Simulation summary

With r²SCAN, we obtain for Ag (No. 225) (remark: not checked against measurements) a bulk ballistic conductance per unit area along [110] at 300 K of 0.907 ×10¹⁵ S/m². With PBEsol on rescaled r2SCAN geometries, we obtain for Cu3Al (No. 59) (axes labelled so that a is shorter than b) (remark: not checked against measurements) a bulk ballistic conductance per unit area along [001] at 300 K of 0.957 ×10¹⁵ S/m².